Computed values

When hexagonal MgNi2 in P6_3/mmc, #194 is calculated with r2SCAN meta-GGA, the ΔHf is -0.16 eV/atom. Measurements on MgNi2 (MgNi2 type (C36), P63/mmc) find a formation enthalpy of -55.3 kJ/mol (298 K). We ran our DFT code (PBEsol) on 1L h-BN (+2 C, +1 Si, −1 B, −1 N), config. 356298 and found that its ΔE vs. initial structure is -0.65 eV. We ran r2SCAN meta-GGA on calcite-type scandium orthoborate and found that its energy gain upon hole self-trapping is 0.73 eV and its hole polaron level depth (ε_pol − E_VBM) is 2.00 eV. When rhombohedral Mg3Ga2S6 in R3, #146 is calculated with r2SCAN+rVV10, the ΔHf is -1.24 eV/atom. We ran r2SCAN meta-GGA on tetragonal Sc3Mg2Hf2Al13 in P4mm, #99 and found that its ρ_calc is 4.23 g/cm^3, its atomisation energy per atom is 4.15 eV/atom and its DOS(EF) is 0.331 per eV per atom. We ran r2SCAN meta-GGA on Si: the Si(001) surface with 1 Br, 1 Cl and 2 H added, structure 71cc8a and found that its ΔE vs. initial structure is -2.51 eV. When −0.5%-strained cubic SiC(111) with its carbon face terminated by equal fractions of CN, fluorine and hydrogen is calculated with VASP (PBE), the grafting energy is 0.685 eV per site. When rhombohedral lutetium orthoaluminate in R3c, #161 is calculated with DD-r2SCANH with spin-orbit coupling, the DD-r²SCANH direct–fundamental gap difference Eg,dir − Eg is 0.00 eV. When Zn-doped CuInSe2 (10^18 cm⁻³) grown at 600 °C with an anion share of 0.9 and a Cu share of 1 is calculated with our DFT code (r2SCAN) (remark: in holes, at the solubility limit), the base-10 logarithm of the doping limit per cm³ is 21.08. When triclinic lithium aluminum disulfide in P1, #1 (treated as non-magnetic) is calculated with r2SCAN meta-GGA, the computed band-gap energy is 3.65 eV. When orthorhombic K2ZnTe2 in Ibam, #72 is calculated with r2SCAN+rVV10, the net magnetization is 0.00 Bohr magnetons per atom. When cubic LuPdTe in F-43m, #216 is calculated with r2SCAN+rVV10, the ρ_calc is 9.77 g/cm^3, the decomposition energy ΔEd (compound minus competing phases) is 387 meV per atom, the atomisation energy per atom is 4.73 eV/atom and the DOS(EF) is 0.62 per eV per atom. When the (100) facet of CsCl-type YIn is calculated with r2SCAN meta-GGA, the surface energy γ is 1.23 J/m2. When C-doped GaAs (10^19.5 cm⁻³) grown at 550 °C with an anion share of 0.3 is calculated with our DFT code (r2SCAN), the log₁₀ of the free-hole density nh in cm⁻³ is 18.71, the acceptor depth is 0.0202 eV, the log₁₀ of the concentration of compensating charges in cm⁻³ is 18.95 and the dopant chemical potential relative to saturation is 1.53 eV. When cubic Ag9GaTe2S4 in P2_13, #198 is calculated with r2SCAN+rVV10, the ρ_calc is 7.06 g/cm^3, the decomposition energy ΔEd (compound minus competing phases) is -8 meV per atom and the atomisation energy per atom is 3.29 eV/atom. When trigonal Al3SiCN3 in P3m1, #156 is calculated with r2SCAN meta-GGA, the computed smallest direct band-gap energy Eg,dir is 4.45 eV. We ran r2SCAN+U on MnV2O7 in C2/m and found that its ρ_calc is 3.40 g/cm^3 and its decomposition energy ΔEd (compound minus competing phases) is 83 meV per atom. When the (0001) facet of trigonal SrCCl in P-3m1, #164 is calculated with r2SCAN+rVV10, the VBM depth below vacuum is 3.53 eV. We ran VASP (PBEsol) on Si, doped with 10^19 cm⁻³ Al, grown at 1200 °C and found that its log₁₀ of the free-hole density nh in cm⁻³ is 19.00, its acceptor depth is 0.0310 eV, its log10 of the solubility limit in cm⁻³ is 19.69 and its dopant chemical potential relative to saturation is -0.212 eV. When interstitial H in Ni5Al3Si7 in C2 is calculated with r2SCAN meta-GGA, the Eb of one added H atom is -1.03 eV, the excess volume of the cell with one added H atom over the pristine cell is 2.9 Å³ and the Δμ_tot of the cell upon incorporation of a single H atom is 0.00 μ_B. We ran r2SCAN+rVV10 on tetragonal YSbSe in I4/mmm, #139 and found that its ρ_calc is 6.37 g/cm^3, its decomposition energy ΔEd (compound minus competing phases) is 16 meV per atom, its atomisation energy per atom is 4.82 eV/atom and its DOS(EF) is 0.08 per eV per atom. We ran r2SCAN meta-GGA on hexagonal SmPdP in P6_3/mmc, #194 (remark: 4f moments left out) and found that its net magnetization is 0.00 Bohr magnetons per atom. When the Pt overlayer on Rh/Pd(111) (+2% applied strain) is calculated with RPBE, the minimum energy change for swapping with a second-layer atom is 0.20 eV and the energy of adsorbed OH above the scaling-relation value is 0.18 eV. When the (111) facet of cubic BaLa3 in Pm-3m, #221 is calculated with DFT (PBE), the work function Φ is 2.89 eV.